Calculated properties

In1 Mg1 Pd14 (P4/mmm), neutral Pd vacancy (site 4 of 5), periodic cell with 32 atoms by r2SCAN+SOC → near-Fermi-level density of states (DOS, window half-width ≈ 0.4 eV) 1.075 states/eV per atom